DFT results

| Compound | Symmetry | Method | Volume [Å³/atom] |
|---|---|---|---|
| monoclinic PdCuLiF6 | Pc | r²SCAN+U | 11.3 |
| CaMnGa4 | Pmma | r2SCAN | 18.2 |
| rhombohedral W2P3O12 | R-3 | r²SCAN+U | 13.9 |
| monoclinic VCeNa2O4 | P2/m | r²SCAN+U | 12.8 |